DFT results

α-Ga2O3 (R-3c) with 1.56 at.% of the Ga sublattice occupied by W (6.5×10^20 cm^-3), periodic dopants in the neutral charge state, lattice vectors of the r2SCAN-relaxed undoped host, spin-orbit effects omitted; TASK on r2SCAN geometries (remark: not checked against measurements); calculated mean energy of the majority-spin W d level in the gap (above the valence band edge): 3.80 eV; calculated bottom of the majority-spin W d level in the gap (above the valence band edge): 3.77 eV; calculated top of the majority-spin W d level in the gap (above the valence band edge): 3.87 eV; filling of the majority-spin W d level in the gap: 100 %; share on W of the majority-spin W d level in the gap: 79 %